Al7Ti in Fm-3m / PBEsol (remark: doubtful) / Debye temperature from elastic constants: 459.2 K
CrMo6Ti in Cmmm / PBEsol / Debye temperature from elastic constants: 465.0 K
O12Sc6U in R-3 / PBEsol / Debye temperature from elastic constants: 532.5 K
KRb5Au2Br4 in C2/m / r2SCAN / Debye temperature from elastic constants: 124.5 K